{"formula": "BeMg3Se4", "sg": "P-43m, #215", "xc": "HSE06 hybrid DFT", "V/N [Å^3/atom]": 23.8}
{"formula": "TcNbO4", "sg": "C2/m, #12", "xc": "r2SCAN meta-GGA", "formation enthalpy [eV/atom]": -2.23}
{"formula": "CaB2C2", "sg": "P4/mbm", "xc": "r2SCAN meta-GGA", "crystallographic density Dx [g/cm3]": 2.67, "E_compound − E_competing phases [meV atom⁻¹]": 22, "cohesive energy Ec [eV/atom]": 6.35, "DOS at the Fermi level [per eV per atom]": 0.108}
{"formula": "lithium thioantimonite (Li3SbS3)", "sg": "R3c, #161", "xc": "DFT (PBE)", "V/N [Å^3/atom]": 20.1}
{"formula": "SmLiSe2", "sg": "I4_1/amd, #141", "xc": "DFT (PBE)", "remark": "4f moments left out", "magnetic moment per atom [μB/atom]": 0.00}
{"formula": "rhombohedral aluminum carbide", "xc": "DFT (PBE)", "calculated minimum direct band gap [eV]": 2.01}
{"formula": "Al4BaS7", "sg": "Fmm2, #42", "xc": "r2SCANh", "calculated band-gap energy [eV]": 3.69}
{"formula": "ThCuKS3", "sg": "Cmcm, #63", "xc": "DFT (PBEsol)", "formation enthalpy [eV/atom]": -1.49}
{"formula": "Sc5Re2O12", "sg": "C2/m", "xc": "DFT (PBE)", "V/N [Å^3/atom]": 11.6}
{"formula": "Rb2SbBrCl4", "sg": "Cm", "xc": "r2SCAN+rVV10", "crystallographic density Dx [g/cm3]": 3.37, "E_compound − E_competing phases [meV atom⁻¹]": 35, "cohesive energy Ec [eV/atom]": 3.02}
{"formula": "orthorhombic yttrium orthoaluminate", "xc": "DFT (PBE)", "B0 [GPa]": 190, "experimental value": "bulk modulus 192 GPa (GdFeO3-type perovskite, isothermal, from high-pressure compression)"}
{"formula": "RuMoCl6", "sg": "R32", "xc": "r2SCAN+U+rVV10", "formation enthalpy [eV/atom]": -0.99}